{"compound": "glassy 32.9BaO–13.3Bi2O3–53.8SiO2 (mol%)", "method": "r2SCAN+rVV10", "remark": "a learned potential made the glass", "electronic dielectric constant": 3.22, "static dielectric constant": 12.9}
{"compound": "glassy 51.2SiO2–14.4B2O3–23.8CaO–10.6Al2O3 (mol%)", "method": "r2SCAN+rVV10", "remark": "a learned potential made the glass", "electronic dielectric constant": 2.38, "static dielectric constant": 5.78}
{"compound": "glassy Ge25As24Te51", "method": "r2SCAN+rVV10", "remark": "a learned potential made the glass", "electronic dielectric constant": 16.9, "static dielectric constant": 28.7}
{"compound": "glassy 83.7SnO2–16.3In2O3 (mol%)", "method": "r2SCAN+rVV10", "remark": "a learned potential made the glass", "electronic dielectric constant": 4.39, "static dielectric constant": 17.0}
{"compound": "glassy Hf0.62Y0.2Mg0.18O1.047N0.449", "method": "r2SCAN+rVV10", "remark": "a learned potential made the glass", "electronic dielectric constant": 4.87, "static dielectric constant": 20.9}
{"compound": "glassy 90.7HfO2–9.3Lu2O3 (mol%)", "method": "r2SCAN+rVV10", "remark": "a learned potential made the glass", "electronic dielectric constant": 4.29, "static dielectric constant": 18.4}
{"compound": "amorphous Si52Al35B13 oxide", "method": "r2SCAN+rVV10", "remark": "a learned potential made the glass", "electronic dielectric constant": 2.28, "static dielectric constant": 4.73}
{"compound": "glassy 89Ta2O5–11La2O3 (mol%)", "method": "r2SCAN+rVV10", "remark": "a learned potential made the glass", "electronic dielectric constant": 4.19, "static dielectric constant": 18.9}
{"compound": "amorphous In64Sn36 oxide", "method": "r2SCAN+rVV10", "remark": "a learned potential made the glass", "electronic dielectric constant": 4.40, "static dielectric constant": 15.2}
{"compound": "glassy 40.8Nb2O5–59.2SiO2 (mol%)", "method": "r2SCAN+rVV10", "remark": "a learned potential made the glass; the cells have voids", "electronic dielectric constant": 3.29, "static dielectric constant": 12.5}
{"compound": "glassy Si0.68Mg0.32O0.705N0.65", "method": "r2SCAN+rVV10", "remark": "a learned potential made the glass", "electronic dielectric constant": 3.24, "static dielectric constant": 8.55}
{"compound": "glassy Si63N37 (ρ = 2.482 g/cm³)", "method": "r2SCAN+rVV10", "remark": "a learned potential made the glass", "electronic dielectric constant": 9.03, "static dielectric constant": 12.4}